First-principles data

CoTe2(110) surface [Pa-3], 6.7 Å film / LDA (remark: doubtful: it includes the strain energy of another functional's geometry) / surface energy: 0.94 J/m2
YPtSb(110) surface [F-43m], 4.6 Å film / r2SCAN+rVV10 / surface energy: 1.37 J/m2